{"compound": "reaction AlI3* → AlI2* + I* on Al-terminated γ-TiAl(110) precovered with 8.8 CH3 per nm²", "system": "1.37 nm² of surface per periodic cell", "method": "RPBE//rev-vdW-DF2", "remark": "the layer has a lower arrangement that the search missed; the barrier may be too high, as the path starts above the reactants' lowest state; the saddle has no imaginary mode on a rigid slab; the surface itself rearranges; the search may have missed a lower arrangement of the layer; may include a further rebuilding of the surface; the layer is metastable; the clean surface's value is doubtful", "change in transition-state energy from the clean surface, with both energies relative to the gas [eV]": 3.84}
{"compound": "gaseous Ru(allyl)2(cod)", "system": "name: bis(allyl)(1,5-cyclooctadiene)ruthenium", "method": "G0W0@ωB97X-D3(BJ)//ωB97X-D3(BJ)", "remark": "not checked against measurements", "ionisation energy of occupied level 1, counted from the highest, degenerate levels grouped [eV]": 7.6, "ionisation energy of occupied level 2, counted from the highest, degenerate levels grouped [eV]": 7.8, "ionisation energy of occupied level 3, counted from the highest, degenerate levels grouped [eV]": 7.8, "ionisation energy of occupied level 4, counted from the highest, degenerate levels grouped [eV]": 8.1, "ionisation energy of occupied level 5, counted from the highest, degenerate levels grouped [eV]": 8.9, "ionisation energy of occupied level 6, counted from the highest, degenerate levels grouped [eV]": 9.3}
{"compound": "monoclinic (P21/c) HfO2 with La on 6.25% of the cation sites and compensating vacancies on 1.56% of the O sites", "system": "clamped to the polar phase's (001) plane at -2% biaxial strain, in its own lowest orientation, one quasi-random Hf30La2O63 cell", "method": "PBEsol", "remark": "not checked against measurements", "energy relative to the polar o-phase (Pca2_1) film [meV per formula unit]": -21.9}
{"compound": "gaseous Co((CH3)3CNH)Cl", "method": "ωB97M-V//ωB97X-D3(BJ)", "ground-state spin degeneracy 2S+1": 4}
{"compound": "N2H4* → NH2NH* + H* on Ru(0001) precovered with 9.8 CO/nm²", "system": "1.02 nm² of surface per periodic cell", "method": "r²SCAN+rVV10//rev-vdW-DF2", "remark": "the same calculation in rev-vdW-DF2 missed its lab check on clean surfaces' barriers", "activation barrier relative to the adsorbed reactant [eV]": 1.21, "ETS − E(separately adsorbed products) [eV]": 1.68, "change in transition-state energy from the clean surface, with both energies relative to the gas [eV]": -0.30}
{"compound": "Si–O bond cleavage in the aluminum silicate cluster model SiF3–OAl(OH)2(H2O) by F⁻ in aqueous solution", "system": "3 extra explicit H2O, [etchant] = 1 M, associative pathway", "method": "PBE0-D3(BJ)/SMD//B3LYP-D4", "remark": "this method missed its lab check; includes the metal's uptake of water; the metal may hold too few waters; forms with a further bridge, which can be much lower, were left out", "relative Gibbs energy of intermediate 3 (adduct, 25 °C, separated reactants = 0) [kJ mol⁻¹]": -24.9, "ΔG of adduct intermediate IM4 with respect to the separate reactants at 25 °C [kJ mol⁻¹]": -18.1, "relative Gibbs energy of transition state 5 (Si–O scission, 25 °C, separated reactants = 0) [kJ mol⁻¹]": 3.7, "product-complex free energy at 25 °C, referenced to the free reactants [kJ mol⁻¹]": -17.8}
{"compound": "β-Si3N4(0001) with 6.0 NH2 and 6.0 NH per nm²", "system": "etch step (*N)2(*NH)Si(OCH3) + HF(g) + H2O(g) → (*N)2SiF(OCH3)···*NH2 + H2O(g) (HF adding across the Si-N back bond (to *NH), with H2O as the proton's relay), 1.50 nm² cell", "method": "RPBE//r²SCAN+rVV10", "remark": "r2SCAN+rVV10 missed its lab check on barriers", "activation energy from the adsorbed state [eV]": 1.39, "max(E_later − E_earlier) over all pairs of states on the reaction pathway, desorption included [eV]": 1.43}
{"compound": "bare InAs(110) slab", "system": "etch step CH3F(g) → CH3 (on 1 As) + F (on 1 In) (CH3F breaking its C-F bond), computational cell spanning 1.57 nm² in the surface plane", "method": "rev-vdW-DF2//r²SCAN+rVV10", "remark": "not checked against measurements", "binding energy of the reactant to the surface (negative if bound) [eV]": -0.35, "ΔE (separated reactants → product) [eV]": -1.11}
{"compound": "amorphous In-Zn oxide (In:Zn = 1:3)", "system": "O atom (bonded to 2 In and 2 Zn; 3.40 Å from the defect) at an O vacancy holding two H (charge 0; as two H on metals; the missing O was bonded to 3 In and 1 Zn; nearest metals In at 1.7 Å, Zn at 2.3 Å, In at 2.4 Å, In at 2.7 Å and In at 3.6 Å)", "method": "LAK on r²SCAN geometries", "remark": "such values missed their lab check; a learned potential made the glass", "¹⁷O quadrupole coupling C_Q (eQV_zz/h) [MHz]": 2.62}
{"compound": "the reaction SiHCl3* → SiHCl2* + Cl* on Si-terminated C54-TiSi2(111) precovered with 5.9 I per nm²", "system": "1.36 nm² cell", "method": "harmonic transition-state theory on optB88-vdW//rev-vdW-DF2", "remark": "the same calculation in rev-vdW-DF2 missed its lab check on clean surfaces' barriers; the surface itself rearranges; an adsorbed state may be short-lived; the layer has a lower arrangement that the search missed; only an estimate, as no saddle converged", "base-10 logarithm of the per-site reverse rate constant in s⁻¹ at 300 °C and unit coverages": -1.2}
{"compound": "Pt_4 supported on the 0.5 ML (2×1) phase of O chemisorbed in the threefold hollows of W(110)", "method": "r²SCAN+rVV10", "remark": "this method missed its lab check; reactions weren't searched for, so a lower one may exist", "ΔE (surface-bond-breaking vs lowest-energy intact configuration) [eV]": -2.06}
{"compound": "bare MgO(100)", "system": "surface O atom (bonded to 4 Mg, and to W of the adsorbate; 0.5 Å above the adsorbate-free surface's top heavy atom) beside intact adsorbed W(NtBu)2(NMe2)2, coverage 0.57 per nm²", "method": "PBEsol ΔSCF on r²SCAN+rVV10 geometries", "remark": "its lab check passed, but had no case like this", "O 1s core ionization energy (relative to the vacuum level of the surface with no adsorbate, calibrated using one experimental peak) [eV]": 534.42, "O 1s binding energy shift relative to the substrate peak [eV]": 0.38}
{"compound": "perovskite BaTiO3 with 1 Bi for Ba and 1 Li for Ba in 8 formula units", "system": "lowest arrangement found, stress-free, space group P4mm, pseudocubic axes a ≤ b ≤ c", "method": "r²SCAN+rVV10", "remark": "not checked against measurements", "cell length a [Å]": 3.934, "unit-cell dimension b [Å]": 3.934, "c [Å]": 4.124, "Vf.u. [Å3]": 63.82, "average cation–anion–cation bond angle between linked octahedra [degrees]": 170.4}
{"compound": "hexagonal tantalum mononitride", "space_group": "P-6m2, no. 187", "system": "Zn_i defect", "method": "PBEsol on r²SCAN geometries", "remark": "not checked against measurements", "dissolution energy of Zn, referenced to bulk Zn [eV]": 9.46}
{"compound": "the reaction Ni(EtCp)2* → Ni(cyclo[C(CHCH3)CHCHCHCH])(EtCp)* + H* on Al/Ni-terminated NiAl(110) precovered with 4.9 C2H5 per nm²", "system": "1.64 nm² cell", "method": "harmonic transition-state theory on RPBE//rev-vdW-DF2", "remark": "may be too fast, as any rise to the separated fragments isn't counted; the reactant is unbound in this method, so this means little", "lg(k_fwd/s⁻¹) at 200 °C": 1.1, "lg(k_fwd/s⁻¹) at 300 °C": 3.2, "lg(k_fwd/s⁻¹) at 400 °C": 4.7}
{"compound": "cubic Mg3CdTe4", "space_group": "P-43m, no. 215", "system": "Ru_Cd defect, alloy with ordered site occupancies", "method": "r²SCAN+rVV10", "Ru–Te nearest-neighbour bond length for charge +1 [Å]": 2.60, "displacement of Ru from the lattice site in charge state +1 [Å]": 0.13, "Ru–Te nearest-neighbour bond length for charge 0 [Å]": 2.73, "displacement of Ru from the lattice site in charge state 0 [Å]": 0.01, "Ru–Te nearest-neighbour bond length for charge -1 [Å]": 2.72, "displacement of Ru from the lattice site in charge state -1 [Å]": 0.01}